| crystal | space group | system | functional | result |
|---|---|---|---|---|
| InGa3As4 | Amm2 | (001) in-plane biaxial strain of +1.5% | r²SCAN | longest As–X distance (X = first-shell neighbor) 2.610 Å; strain perpendicular to the (001) plane -1.381 % |
| YSc4GaN6 | Cmmm | (010) in-plane biaxial strain of -1.6% | r²SCAN | V/N 11.5 Å³/atom |